DFT results

With HSE06 hybrid DFT, we obtain for orthorhombic ordered MgS$_{0.25}$Se$_{0.75}$ (No. 38) a highest zone-centre vibration of the computed cell of 326.1 cm⁻¹.
Calculations on monoclinic Al1 B1 Ga1 In1 P4 (No. 6) with r2SCAN meta-GGA yield a highest zone-centre vibration of the computed cell of 667.0 cm⁻¹ and an energy of mixing from GaAl2BP4 and GaIn2BP4 in the Pm structure of -7.331 meV/atom.
With HSE06 hybrid DFT, we obtain for orthorhombic Cl4 F4 K3 Rb1 (No. 38) a highest zone-centre vibration of the computed cell of 491.8 cm⁻¹ and an energy of mixing from RbClF and KClF in the I4/mmm structure of 3.946 meV/atom.
With DFT (PBEsol), we obtain for monoclinic Cd3 S2 Se2 Zn1 (No. 8) a highest zone-centre vibration of the computed cell of 283.1 cm⁻¹ and an energy of mixing from Cd2SSe and Zn2SSe in the Cm structure of 14.02 meV/atom.
With r2SCAN meta-GGA, we obtain for orthorhombic Ca2 O4 Pd1 (No. 65) a highest zone-centre vibration of the computed cell of 534.1 cm⁻¹.
With PET-MAD-S 1.6 (machine-learned potential), we obtain for orthorhombic ordered NbMo$_{0.5}$W$_{0.5}$ (No. 44) a highest zone-centre vibration of the computed cell of 210.3 cm⁻¹ and an energy of mixing from NbW and NbMo in the Fd-3m structure of 3.839 meV/atom.
Calculations on monoclinic Cd2 Cu4 Ge1 S8 Si1 (No. 6) with HSE06 hybrid DFT yield a highest zone-centre vibration of the computed cell of 517.3 cm⁻¹ and an energy of mixing from Cu2CdSiS4 and Cu2CdGeS4 in the Pmn21 structure of 0.674 meV/atom.
Calculations on monoclinic As1 Ga2 In2 P2 Sb1 (No. 3) with optB88-vdW yield a highest zone-centre vibration of the computed cell of 296.8 cm⁻¹ and an energy of mixing from In2Ga2P3Sb and In2Ga2As3Sb in the Cmm2 structure of 3.011 meV/atom.
Calculations on orthorhombic Al2 Cr1 Ga2 (No. 69) with DFT-LDA yield a highest zone-centre vibration of the computed cell of 438.1 cm⁻¹, a shear modulus (Hill average) of 76.10 GPa, a Young's modulus (Hill average) of 183.3 GPa, a Poisson's ratio (Hill average) of 0.204, a longitudinal speed of sound in a polycrystal of 6.559 km/s and a transverse speed of sound in a polycrystal of 3.998 km/s.
With DFT (PBEsol), we obtain for cubic F3 In1 V1 (No. 221) (-2% (111) biaxial strain) a highest zone-centre vibration of the computed cell of 474.8 cm⁻¹, a largest spin moment on one atom of 2.288 μB, an energy relative to the unstrained cell of 0.895 meV/atom and a mean in-plane stress, positive in tension of -0.671 GPa.
With MACE-MPA-0 (machine-learned potential), we obtain for tetragonal In1 Ni1 Pt1 Sc1 (No. 119) a highest zone-centre vibration of the computed cell of 216.9 cm⁻¹.
Calculations on orthorhombic Br2 F1 Lu1 (No. 71) with SevenNet-l3i5+D3(BJ) (machine-learned potential) yield a highest zone-centre vibration of the computed cell of 460.6 cm⁻¹.